Simulation summary

FeB-type HfB, dilute Mg dopant
functional: r2SCAN meta-GGA
heat of solution of Mg on Hf's site: 2.16 eV
heat of solution of Mg on Hf's site at saturation: 2.18 eV
change of volume by one atom of Mg on Hf's site: -1.4 Å³